Simulation summary

r²SCAN predicts that ordered Hf$_{0.25}$Zr$_{0.75}$O$_2$ [Cm, No. 8] has a calculated band gap of 5.06 eV.
LDA+U predicts that Li2FeO3 [C2/m] has a calculated band gap of 0.00 eV.
HSE06@PBE gives GeO$_6$PbZn$_2$ [R3, No. 146] (in the Zn$_2$SnGeO$_6$ lattice) a calculated band gap of 1.99 eV.
GGA-PBEsol predicts that TaW4Mo3 [Cmmm] (+2% uniaxial strain along [010]) has a calculated band gap of 0.00 eV.
HSE06@PBE predicts that h-BN [P63/mmc] (-1.5% biaxial strain in the (0001) plane) has a calculated band gap of 4.94 eV. Experimentally, unstrained BN (h-BN, P63/mmc) has a band gap of 5.9 eV (approximate).
HSEsol predicts that ordered Ba$_{0.5}$Ca$_{0.5}$HfO$_3$ [P4/mmm, No. 123] has a calculated band gap of 5.19 eV.
HSE06@PBE predicts that ordered WS$_{1.5}$Se$_{0.5}$ [P-6m2, No. 187] (ordered P-6m2 structure with 15% unlike-atom pairs) has a calculated band gap of 1.46 eV.
GW (G₀W₀@PBEsol) predicts that ordered GaTe$_{0.25}$Se$_{0.5}$S$_{0.25}$ [P3m1, No. 156] has a calculated band gap of 1.23 eV.
GGA-PBEsol predicts that the Fe-Pd-Au compound FePd$_6$Au [P4/mmm, No. 123] (+0.5% biaxial strain parallel to (110)) has a calculated band gap of 0.00 eV.
GGA-PBEsol gives a sheet of BiSbN2F2 (on the lattice of BiAsN2F2) a calculated band gap of 1.39 eV.
HSE06@PBE gives InAl5P6 [P31m] a calculated band gap of 2.62 eV.
GGA-PBEsol gives CdHgZn2Te4 [I-4] a calculated band gap of 0.49 eV.
GGA-PBEsol predicts that SrHfO$_3$ (strontium hafnium oxide) [P4/mbm, No. 127] has a calculated band gap of 3.73 eV. When SrHfO3 (cubic perovskite, Pm-3m) is measured, the band gap is 6.1 eV.
HSE06 gives ordered Cd$_{0.5}$Hg$_{0.5}$Te [P3m1, No. 156] (-1% biaxial strain parallel to (0001)) a calculated band gap of 0.42 eV.
GGA-PBEsol predicts that Nb2WMo [Pmm2] (-1% biaxial strain in the (001) plane) has a calculated band gap of 0.00 eV.
GGA-PBE predicts that HfTa3O8 [R-3] (at 4.5 GPa) has a calculated band gap of 0.00 eV.